Computed values

Within optB86b-vdW, the neutral $\mathrm{V_{S}}$ defect (site 3 of 4) in Zn$_{3}$CdS$_{4}$ (Cm) (pure-element reservoirs, 32-atom supercell) (remark: doubtful: it includes the strain energy of another functional's geometry) is found to have a defect formation enthalpy ΔH$_{f}$ of 3.99 eV.
Within r2SCAN+SOC, the neutral $\mathrm{V_{In}}$ defect in AlInBSb$_{3}$ (Imm2) (pure-element reservoirs, 30-atom supercell) (remark: doubtful: it includes the strain energy of another functional's geometry) is found to have a defect formation enthalpy ΔH$_{f}$ of 0.88 eV.
The neutral $\mathrm{Ga_{i}}$ defect in Ga$_{2}$LaSr (P$\bar{1}$) (pure-element reservoirs, 32-atom supercell) was studied in PET-MAD-S 1.6 (machine-learned potential), where its defect formation enthalpy ΔH$_{f}$ equals 0.84 eV.
The neutral $\mathrm{V_{Gd}}$ defect in BiGdO$_{3}$ (Cm) (pure-element reservoirs, 30-atom supercell) was studied in PBEsol, where its defect formation enthalpy ΔH$_{f}$ equals 10.92 eV.
The neutral $\mathrm{V_{N}}$ defect (next to 1 In and 5 Sc) in In$_{3}$Sc$_{5}$N$_{8}$ (Cmmm) (pure-element reservoirs, 32-atom supercell) was studied in HSE06 (remark: doubtful: it includes the strain energy of another functional's geometry), where its defect formation enthalpy ΔH$_{f}$ equals 3.56 eV.
Within PBEsol, the neutral $\mathrm{V_{O}}$ defect (site 3 of 3) in PtBaAs$_{2}$O$_{8}$ (C2/m) (pure-element reservoirs, 36-atom supercell) is found to have a defect formation enthalpy ΔH$_{f}$ of 2.19 eV.
The neutral $\mathrm{V_{Si}}$ defect (site 1 of 5) in SiSn (Imm2) (Sn-rich case, periodic cell with 30 atoms) was studied in HSE06 (remark: doubtful: it includes the strain energy of another functional's geometry), where its defect formation enthalpy ΔH$_{f}$ equals 2.70 eV.
Within r²SCAN, the neutral $\mathrm{H_{i}}$ defect in Bi$_{2}$Rh$_{3}$S$_{2}$ (I2$_{1}$3) (pure-element reservoirs, 28-atom supercell) is found to have a defect formation enthalpy ΔH$_{f}$ of 0.43 eV.